r2SCAN with HSE06 band edges run on K2Ge(IO3)6 (space group R-3), interstitial O finished: unpaired electrons (charge +3) = 1, unpaired electrons (charge +1) = 1, unpaired electrons (charge 0) = 0.00, unpaired electrons (charge -1) = 1, unpaired electrons (charge -2) = 0.00
r2SCAN meta-GGA run on ErZn11Al (space group C2/m, monoclinic), point defect V(Zn)[0], Wyckoff 2d, x = 0, y = 0.5, z = 0.5, zinc-rich growth conditions finished: defect formation energy = 0.47 eV
r2SCAN meta-GGA run on LaNiSi2 (space group Cmcm, orthorhombic), (001) surface, outermost layer LaNiSi2, subsurface LaNiSi2 finished: outer atoms move out from slab middle (La) = 0.09 Å, outer atoms move out from slab middle (Ni) = -0.10 Å, outer atoms move out from slab middle (Si) = -0.03 Å
HSE06 hybrid DFT run on HgCd2SeS2 (space group Cmc21), La on Hg's site finished: transition level above valence band (+1/0) = 1.38 eV, transition level below conduction band (+1/0) = 0.01 eV
PBE0 run on monoclinic HfO2 (space group P21/c), C on O's site next to interstitial F (remark: C_O–F_i(+3) can rearrange into a lower defect; C_O–F_i can rearrange into a lower defect; F_i can rearrange into a lower defect) finished: binding energy (positive if they attract) (C_O(+4) + F_i(-1) → C_O–F_i(+3)) = 2.42 eV
r2SCAN+rVV10 run on La6Co2Ir (space group P-31m) finished: exfoliation energy = 50.9 meV/Å², exfoliation energy = 246 meV/atom, exfoliation energy from a better stacking = 56.4 meV/Å², layer states at Fermi level = 0.79 per eV per atom, layer work function = 2.69 eV
HSE06 hybrid DFT run on α-Al2O3 (space group R-3c), C on Al's site next to Cl on O's site (remark: a lower state of C_Al–Cl_O(+3) may be missing; C_Al–Cl_O can rearrange into a lower defect; shallow levels aren't counted) finished: highest stable charge = 3 e
r2SCAN meta-GGA run on ScTi5N4 (space group C2/m, monoclinic) finished: energy of formation = -1.64 eV/atom
r2SCAN with HSE06 band edges run on AgGaGeS4 (space group I-4, tetragonal), point defect Ga(Ag) (remark: further charges may be stable) finished: transition level above valence band (+2/+1) = 1.70 eV, transition level below conduction band (+2/+1) = 1.37 eV, transition level above valence band (+1/0) = 1.80 eV, transition level below conduction band (+1/0) = 1.27 eV
r2SCAN with HSE06 band edges run on Li4WO5 (space group P-1, triclinic), point defect S(O), most favourable growth environment for this defect, position 2i, (x, y, z) = (0.17, 0.81, 0.57) (remark: further charges may be stable) finished: formation energy with Fermi level in mid gap = 1.90 eV
r2SCAN meta-GGA run on NiAlCr4S8 (space group F-43m), (110) surface, ending in S (out of CrS2) over CrS (out of CrS2), NiAlCr2S4 and CrS2 finished: moment within spheres of topmost atoms (Cr) = 2.67 μB, moment within spheres of topmost atoms (Ni) = 0.80 μB
HSE06 hybrid DFT run on GeSe2 (space group Fdd2), Ga on Ge's site, site 8a at 0 0 0 (remark: further charges may be stable) finished: transition level above valence band (0/-1) = 0.56 eV, transition level below conduction band (0/-1) = 1.93 eV